C$_{O}$-Ca$_{Hf}$ in monoclinic HfO$_2$ (ground-state structure at each charge state q) was studied in HSE06 hybrid DFT (remark: the pair may not be bound; the supercell may bias an open shell's anisotropy; not checked against measurements), where its lowest principal value of the elastic dipole (positive if it expands the crystal) (charge -3, Fermi level at the valence band top) equals 13.5 eV, its middle principal value of the elastic dipole (positive if it expands the crystal) (charge -3, Fermi level at the valence band top) equals 20.9 eV and its highest principal value of the elastic dipole (positive if it expands the crystal) (charge -3, Fermi level at the valence band top) equals 29.3 eV.
Within DD-r2SCAN, Hf$_{Al}$-H$_{i}$ in alpha-Al$_2$O$_3$ (ground-state structure at each charge state q) (remark: not checked against measurements) is found to have a lowest principal value of the elastic dipole (positive if it expands the crystal) (charge 0) of 13.7 eV, a middle principal value of the elastic dipole (positive if it expands the crystal) (charge 0) of 26.3 eV and a highest principal value of the elastic dipole (positive if it expands the crystal) (charge 0) of 26.3 eV.
Zn on Ga's site next to interstitial H in wurtzite GaN (space group P63mc) (in its lowest form at each charge) was studied in HSE06 hybrid DFT (remark: not checked against measurements), where its lowest principal value of the elastic dipole (positive if it expands the crystal) (charge 0) equals 7.3 eV, its middle principal value of the elastic dipole (positive if it expands the crystal) (charge 0) equals 7.3 eV and its highest principal value of the elastic dipole (positive if it expands the crystal) (charge 0) equals 11.5 eV.